Compound; Symmetry; System; Functional; Remark; Result
hexagonal Ti3InN2; P63/mmc; -; DFT (LDA); -; near-Fermi-level density of states (DOS, window half-width ≈ 0.4 eV) 0.530 states/eV per atom
orthorhombic La4Pt3Ni; Pmm2; neutral vacant La site (next to 1 Ni and 6 Pt), 32-atom supercell; DFT-HSE06; -; near-Fermi-level density of states (DOS, window half-width ≈ 0.4 eV) 0.583 states/eV per atom
tetragonal LaPdGeN; P4/nmm; -; DFT-r2SCAN; -; near-Fermi-level density of states (DOS, window half-width ≈ 0.4 eV) 0.364 states/eV per atom
monoclinic NbV7W6; Pm; -; mBEEF; -; near-Fermi-level density of states (DOS, window half-width ≈ 0.4 eV) 0.970 states/eV per atom
hexagonal CoNiAs; P-62m; neutral vacant Co site, 27-atom supercell; DFT-PBEsol; -; near-Fermi-level density of states (DOS, window half-width ≈ 0.4 eV) 0.716 states/eV per atom
orthorhombic Cu2GeS3; Imm2; -; DFT (LDA); -; near-Fermi-level density of states (DOS, window half-width ≈ 0.4 eV) 0.126 states/eV per atom
monoclinic Hf2Ta2TeS3Se4; Cm; -; rev-vdW-DF2; -; "near-Fermi-level density of states (DOS, window half-width ≈ 0.4 eV) 0.397 states/eV per atom; energy relative to the composition-weighted average of HfTaS2Se2 and HfTaTe2Se2 in their P2/m forms 5.701 meV per atom"
α-Sn; -; substitutional Lu, 6.25% Lu-doped; HISS; -; near-Fermi-level density of states (DOS, window half-width ≈ 0.4 eV) 0.308 states/eV per atom
tetragonal ZrAuGe2; P4/nmm; -; r2SCAN+D3(BJ); -; near-Fermi-level density of states (DOS, window half-width ≈ 0.4 eV) 0.412 states/eV per atom
hexagonal SrCuP; P-6m2; neutral Cu-on-P antisite, 24-atom supercell; r2SCAN+SOC; -; near-Fermi-level density of states (DOS, window half-width ≈ 0.4 eV) 0.319 states/eV per atom
rhombohedral Hf2WCr3; R-3m; -; DFT-PBEsol; -; near-Fermi-level density of states (DOS, window half-width ≈ 0.4 eV) 0.671 states/eV per atom
YbCo3; R-3m; -; optB88-vdW; 4f moments left out; "near-Fermi-level density of states (DOS, window half-width ≈ 0.4 eV) 1.307 states/eV per atom; spin polarisation near the Fermi level -61.83 %; maximum atom-resolved spin moment 1.546 μ_B"
A15 Cr3Rh; Pm-3n; Hf substituting for Rh, 25% Hf; optB86b-vdW; -; near-Fermi-level density of states (DOS, window half-width ≈ 0.4 eV) 1.247 states/eV per atom
monoclinic Zr4AlGe7; C2; neutral vacant Ge site (site 3 of 5), 48-atom supercell; DFT-HSE06; -; near-Fermi-level density of states (DOS, window half-width ≈ 0.4 eV) 0.227 states/eV per atom
monoclinic Bi4S3; C2/m; -; rev-vdW-DF2; -; near-Fermi-level density of states (DOS, window half-width ≈ 0.4 eV) 0.209 states/eV per atom
Ti3B4; C2/m; C substituting for B (3-fold site), 1 in 20; DFT-HSE06; -; near-Fermi-level density of states (DOS, window half-width ≈ 0.4 eV) 0.236 states/eV per atom
YbBi2O4Br; P4/mmm; neutral Bi-on-Yb antisite, 32-atom cell; DFT-PBEsol; -; near-Fermi-level density of states (DOS, window half-width ≈ 0.4 eV) 0.320 states/eV per atom
tetragonal Au14ZnIn; P4/mmm; -; r2SCAN+SOC; -; near-Fermi-level density of states (DOS, window half-width ≈ 0.4 eV) 0.309 states/eV per atom
tetragonal Fe2Pt5Ni7; P4/mmm; Zn incorporated on the Ni sublattice (site 3 of 4), 14.3% Zn-doped; DFT-HSE06; -; "near-Fermi-level density of states (DOS, window half-width ≈ 0.4 eV) 0.343 states/eV per atom; spin polarisation near the Fermi level -34.62 %; net spin magnetic moment per cell 13.89 μ_B; maximum atom-resolved spin moment 3.425 μ_B"
cubic Ba4CaTa3O12; Im-3m; C incorporated on the O sublattice (next to 1 Ta), 4.17% C-doped; DFT-PBEsol; -; near-Fermi-level density of states (DOS, window half-width ≈ 0.4 eV) 0.022 states/eV per atom
tetragonal YPdZnGe2; I-4m2; -; DFT-HSE06; -; near-Fermi-level density of states (DOS, window half-width ≈ 0.4 eV) 0.177 states/eV per atom
tetragonal Sc9HfAl2; P4/mmm; neutral native Al interstitial, 24-atom supercell; DFT-PBEsol; -; near-Fermi-level density of states (DOS, window half-width ≈ 0.4 eV) 1.208 states/eV per atom
trigonal FeCoNi3; P3m1; Ga incorporated on the Ni sublattice (site 6 of 6), 16.7% Ga-doped; DFT-PBEsol; -; "near-Fermi-level density of states (DOS, window half-width ≈ 0.4 eV) 1.175 states/eV per atom; spin polarisation near the Fermi level -37.69 %; net spin magnetic moment per cell 9.8 μ_B; maximum atom-resolved spin moment 2.450 μ_B"
LaAl2Ge2; P-3m1; -; DFT-PBEsol; -; near-Fermi-level density of states (DOS, window half-width ≈ 0.4 eV) 0.373 states/eV per atom
tetragonal Pt5GaBi; P4/mmm; -; HSEsol; -; near-Fermi-level density of states (DOS, window half-width ≈ 0.4 eV) 0.212 states/eV per atom
monoclinic As2Te5; C2/m; neutral vacant Te site (2-fold site), 35-atom supercell; DFT-r2SCAN; -; near-Fermi-level density of states (DOS, window half-width ≈ 0.4 eV) 0.245 states/eV per atom
monoclinic NbSnTe2SSe; Pm; -; rev-vdW-DF2; -; near-Fermi-level density of states (DOS, window half-width ≈ 0.4 eV) 0.360 states/eV per atom
Au5AgSi; P4/mmm; -; LAK; -; near-Fermi-level density of states (DOS, window half-width ≈ 0.4 eV) 0.280 states/eV per atom
HfTiW14; Cmmm; neutral W vacancy (site 4 of 6), 32-atom cell; DFT-r2SCAN; -; near-Fermi-level density of states (DOS, window half-width ≈ 0.4 eV) 0.556 states/eV per atom
Zr4WZn3; P4/mmm; Ag substituting for Zn (next to 1 W, 5 Zn and 8 Zr), 1 in 12; DFT-PBEsol; -; near-Fermi-level density of states (DOS, window half-width ≈ 0.4 eV) 0.730 states/eV per atom
orthorhombic Sc5PS4; Immm; neutral vacant S site (site 2 of 2), 30-atom supercell; DFT-HSE06; -; near-Fermi-level density of states (DOS, window half-width ≈ 0.4 eV) 0.396 states/eV per atom
NbNi2Al; P63/mmc; Ga substituting for Al, 1 in 8; OFR2; -; near-Fermi-level density of states (DOS, window half-width ≈ 0.4 eV) 0.568 states/eV per atom